First-principles data

hydroxylated ZrO₂ (monoclinic) (1̄11), 4.5 bridging OH/nm^2, reaction OH* + aniline → NHPh* + H2O (surface group's replacement), 1.33 nm² cell by ωB97M-V//r²SCAN+rVV10 (remark: not checked against measurements; the product isn't quite the equation's) → reaction energy from separated reactants to separated products -0.02 eV, product-complex energy relative to the separated reactants (products adsorbed, not yet desorbed) -1.24 eV, desorption energy of the volatile product 1.22 eV
amorphous InGaZnO4 of low density (5.24 g/cm³), H atom (of a hydroxyl; nearest O at 0.976 and 2.00 Å; its O has Zn at 2.08 Å (which has 4 O), In at 2.21 Å (6 O), In at 2.47 Å (6 O)) at an O vacancy holding two H (charge +2; as one H on metal and a hydroxyl; the missing O was bonded to 1 In, 1 Ga and 1 Zn; nearest metals Ga at 1.6 Å, Zn at 2.0 Å, Zn at 3.0 Å, In at 3.0 Å and In at 3.6 Å) by HSE06 on r²SCAN geometries (remark: such values missed their lab check, which had only other elements; a learned potential made the glass) → quadrupolar coupling C_Q(²H) 0.269 MHz, electric field gradient asymmetry parameter 0.05
tetragonal B₂CLuNi₂ (I4/mmm, tetragonal), r2SCAN structure by PBEsol + Boltzmann transport with a constant mean free path (remark: the same calculation in r2SCAN missed its lab check) → ordinary Hall coefficient R_0 at 295 K in a weak field parallel to a (negative for electron-like carriers) -2.67 ×10⁻¹⁰ m³/C, ordinary Hall coefficient R_0 in the low-field limit (T = 295 K, H ∥ c, negative for electrons) -3.08 ×10⁻¹⁰ m³/C, orientationally averaged weak-field ordinary Hall coefficient at 295 K -2.81 ×10⁻¹⁰ m³/C
(0001)-oriented β-Si₃N₄ with 6.0 NH₂ and 6.0 NH surface species per nm², band of the rock of CH3 bonded to N (mixed with the antisymmetric deformation of CH3 bonded to N; the highest in wavenumber of 4 such; one mode per cell) at the reacting site after the step N-H* + SiMe2(NMe2)2 → N-SiMe2(NMe2)* + HNMe2, 1.5 nm² cell by r²SCAN+rVV10 (remark: not checked against measurements; the product may have lower forms) → absolute IR intensity A per cell (E-field perpendicular to the surface) 11 km/mol